DFT results

Crystal	System	Theory	Remark	Transition-state destabilization relative to the clean surface, both energies referenced to the gas (positive = less stable) [eV]
H abstraction from adsorbed Mo((CH₃)₃CN)2(N(CH₃)₂)2, giving Mo(CH₃C(CH₂)(CH₃)N)((CH₃)₃CN)(N(CH₃)₂)2* and H*, on Mo(110) at a CH₃ precoverage of 5.7 nm⁻²	1.75 nm² cell	RPBE//rev-vdW-DF2	getting through the layer probably has a higher barrier; it binds differently on the clean surface	4.93